Computed values

With HSEsol, we obtain for Ta substituting for Zr (site 1 of 2) in a sheet of Zr2N2ClBr (1 in 8) (remark: doubtful) a total spin magnetic moment of the cell of 0.500 Bohr magnetons and a maximum spin magnetic moment on a single atom of 0.066 Bohr magnetons.

Calculations on the Va_Mg^0 defect in MgCN2 (#166) (32 atoms per supercell) with DFT (PBEsol) (remark: doubtful: the moment doesn't fit the electron count, so bands are partly filled on this k-mesh) yield a total spin magnetic moment of the cell of 1.435 Bohr magnetons and a maximum spin magnetic moment on a single atom of 0.094 Bohr magnetons.